monoclinic NpNa3K2O6 in C2/m | r2SCAN | net magnetic moment 0.00 μB/atom